formula; symmetry; theory; remark; formation energy [eV per atom]
Ag7Ga2Zn2; Imm2; r2SCAN+SOC; doubtful: it includes the strain energy of another functional's geometry; 0.02
GeHfNiSiZr; Cm; DFT-r2SCAN; -; -0.88